When the electron-induced heterolytic dissociation Fe(CO)3(NH3) → Fe(CO)2(NH3)⁻ + CO⁺ in the gas phase is calculated with PBE0-D3(BJ)//ωB97X-D3(BJ) (remark: not checked against measurements; a ground state's spin is unsure), the thermodynamic threshold energy at 0 K is 15.13 eV.
We ran B2GP-PLYP-D3(BJ)//ωB97X-D3(BJ) on the gas-phase dissociative electron attachment e⁻ + MoO2(OEt) → MoO2⁻ + OEt (remark: not checked against measurements; a structure keeps a stray imaginary mode) and found that its thermodynamic threshold energy at 0 K is 2.71 eV.
We ran ωB97M-V//ωB97X-D3(BJ) on the gas-phase dissociative electron attachment e⁻ + SiH2(NMe3) → SiH(NMe3)⁻ (as loosely held pieces) + H (remark: not checked against measurements; a ground state's spin is unsure) and found that its thermodynamic threshold energy at 0 K is 3.36 eV.
When the gas-phase dissociative ionization e⁻ + InCl2(OSiH3) → InCl(OSiH3) + Cl⁺ + 2 e⁻ is calculated with PBE0-D3(BJ)//ωB97X-D3(BJ) (remark: not checked against measurements), the thermodynamic threshold energy at 0 K is 16.58 eV.
We ran B2GP-PLYP-D3(BJ)//ωB97X-D3(BJ) on the gas-phase dissociative electron attachment e⁻ + Si(NMe2)2(OMe) → Si(NMe2)(OMe) + NMe2⁻ (remark: not checked against measurements) and found that its thermodynamic threshold energy at 0 K is 1.43 eV.
We ran CCSD(T)//ωB97X-D3(BJ) on the gas-phase dissociative ionization e⁻ + HfCpCl2 → HfCl2⁺ + Cp + 2 e⁻ (remark: not checked against measurements) and found that its thermodynamic threshold energy at 0 K is 12.25 eV.
When NbCl5⁻ formation through loss of neutral NH3 in DEA to gaseous NbCl5(NH3) is calculated with r²SCAN-D4//ωB97X-D3(BJ) (remark: not checked against measurements), the thermodynamic threshold energy at 0 K is -1.91 eV.
When the gas-phase dissociative ionization e⁻ + GeMe2(iPr) → GeMe2⁺ + iPr + 2 e⁻ is calculated with r²SCAN-D4//ωB97X-D3(BJ) (remark: not checked against measurements), the thermodynamic threshold energy at 0 K is 9.44 eV.
We ran CCSD(T)//ωB97X-D3(BJ) on dissociative electron attachment to gas-phase CHI2 yielding H⁻ and CI2 (remark: not checked against measurements) and found that its thermodynamic threshold energy at 0 K is 3.08 eV.
We ran CCSD(T)//ωB97X-D3(BJ) on the gas-phase dissociative electron attachment e⁻ + Mg(SMe)2 → Mg(SMe) + SMe⁻ (remark: not checked against measurements) and found that its thermodynamic threshold energy at 0 K is 1.43 eV.
When the gas-phase dissociative electron attachment e⁻ + SiMe2(OiPr) → SiMe2 + OiPr⁻ is calculated with CCSD(T)//ωB97X-D3(BJ) (remark: not checked against measurements), the thermodynamic threshold energy at 0 K is 2.04 eV.
We ran B2GP-PLYP-D3(BJ)//ωB97X-D3(BJ) on the gas-phase dissociative ionization e⁻ + CoFCl → CoCl + F⁺ + 2 e⁻ (remark: not checked against measurements; spin-contaminated; an electronic state is unsure) and found that its thermodynamic threshold energy at 0 K is 22.85 eV.
We ran PBE0-D3(BJ)//ωB97X-D3(BJ) on the gas-phase dissociative electron attachment e⁻ + Y(OMe)2 → Y(OMe) + OCH3⁻ (remark: not checked against measurements) and found that its thermodynamic threshold energy at 0 K is 3.04 eV.
When the gas-phase dissociative electron attachment e⁻ + MoO2(NEtMe) → MoO2⁻ + NEtMe is calculated with PBE0-D3(BJ)//ωB97X-D3(BJ) (remark: not checked against measurements), the thermodynamic threshold energy at 0 K is 1.74 eV.
We ran CCSD(T)//ωB97X-D3(BJ) on the gas-phase ion-pair formation e⁻ + P(OMe)3 → P(OMe)2⁺ + OCH3⁻ + e⁻ (remark: not checked against measurements) and found that its thermodynamic threshold energy at 0 K is 8.91 eV.
When the gas-phase dissociative ionization e⁻ + PdF2 → PdF + F⁺ + 2 e⁻ is calculated with B2GP-PLYP-D3(BJ)//ωB97X-D3(BJ) (remark: not checked against measurements; a ground state's spin is unsure), the thermodynamic threshold energy at 0 K is 20.31 eV.
When ZrH3⁻ formation through loss of neutral SH in DEA to gaseous ZrH3(SH) is calculated with r²SCAN-D4//ωB97X-D3(BJ) (remark: not checked against measurements; a ground state's spin is unsure), the thermodynamic threshold energy at 0 K is 3.18 eV.
We ran PBE0-D3(BJ)//ωB97X-D3(BJ) on the gas-phase dissociative electron attachment e⁻ + Rh(acac)2 → Rh(acac) + acac⁻ (acac: acetylacetonato) (remark: not checked against measurements; a ground state's spin is unsure) and found that its thermodynamic threshold energy at 0 K is 1.34 eV.
When the gas-phase dissociative electron attachment e⁻ + NbOBr3 → NbBr3⁻ + O is calculated with B2GP-PLYP-D3(BJ)//ωB97X-D3(BJ) (remark: not checked against measurements), the thermodynamic threshold energy at 0 K is 5.58 eV.
When dissociative ionization of gaseous SiCl3(OSiH3) to SiCl3⁺ + SiH3O + 2e⁻ by electron impact is calculated with PBE0-D3(BJ)//ωB97X-D3(BJ) (remark: not checked against measurements), the thermodynamic threshold energy at 0 K is 13.45 eV.
When dissociative electron attachment to gas-phase HfFCl yielding Cl⁻ and HfF is calculated with ωB97M-V//ωB97X-D3(BJ) (remark: not checked against measurements), the thermodynamic threshold energy at 0 K is 1.43 eV.
When BH2⁻ formation through loss of neutral H2O in DEA to gaseous BH2(OH2) is calculated with r²SCAN-D4//ωB97X-D3(BJ) (remark: not checked against measurements; a ground state's spin is unsure; the neutral has a lower form), the thermodynamic threshold energy at 0 K is 0.18 eV.
When the gas-phase dissociative ionization e⁻ + SiMe2(NHSiMe3) → SiMe(NHSiMe3) + CH3⁺ + 2 e⁻ is calculated with ωB97M-V//ωB97X-D3(BJ) (remark: not checked against measurements), the thermodynamic threshold energy at 0 K is 11.77 eV.
We ran PBE0-D3(BJ)//ωB97X-D3(BJ) on the gas-phase ion-pair formation e⁻ + RuBr2(CO)3 → RuBr2(CO)2⁻ + CO⁺ + e⁻ (remark: not checked against measurements) and found that its thermodynamic threshold energy at 0 K is 12.20 eV.
When the gas-phase dissociative electron attachment e⁻ + MoO2(NMe2) → MoO2 + NMe2⁻ is calculated with PBE0-D3(BJ)//ωB97X-D3(BJ) (remark: not checked against measurements), the thermodynamic threshold energy at 0 K is 3.39 eV.
We ran CCSD(T)//ωB97X-D3(BJ) on the gas-phase electron-impact dissociative ionization e + CrO2(NH2)2 → CrO(NH2)2⁺ + O + 2e (remark: not checked against measurements; some of this molecule's thresholds have a large triples correction; a structure keeps a stray imaginary mode; spin-contaminated) and found that its thermodynamic threshold energy at 0 K is 13.22 eV.
We ran B2GP-PLYP-D3(BJ)//ωB97X-D3(BJ) on the gas-phase dissociative ionization e⁻ + ZrMeF3 → ZrF3 + CH3⁺ + 2 e⁻ (remark: not checked against measurements) and found that its thermodynamic threshold energy at 0 K is 12.89 eV.
When the gas-phase dissociative ionization e⁻ + NiCp(allyl) → Ni(allyl) + Cp⁺ + 2 e⁻ is calculated with B2GP-PLYP-D3(BJ)//ωB97X-D3(BJ) (remark: not checked against measurements), the thermodynamic threshold energy at 0 K is 12.52 eV.
We ran ωB97M-V//ωB97X-D3(BJ) on the gas-phase electron-impact dissociative ionization e + TaOF → TaO⁺ + F + 2e (remark: not checked against measurements; spin-contaminated) and found that its thermodynamic threshold energy at 0 K is 13.97 eV.
We ran PBE0-D3(BJ)//ωB97X-D3(BJ) on the gas-phase dissociative electron attachment e⁻ + SnMe(OH)3 → SnMe(OH)2⁻ + OH (remark: not checked against measurements) and found that its thermodynamic threshold energy at 0 K is 1.61 eV.
When dissociative ionization of gaseous MoCl(CO)4 by electron impact to give MoCl(CO)3 + CO⁺ + 2 e⁻ is calculated with r²SCAN-D4//ωB97X-D3(BJ) (remark: not checked against measurements), the thermodynamic threshold energy at 0 K is 15.00 eV.
We ran CCSD(T)//ωB97X-D3(BJ) on the gas-phase dissociative electron attachment e⁻ + CF2ClCF2Cl → CF2ClCFCl + F⁻ (parent molecule: 1,2-dichlorotetrafluoroethane) (remark: not checked against measurements) and found that its thermodynamic threshold energy at 0 K is 1.60 eV.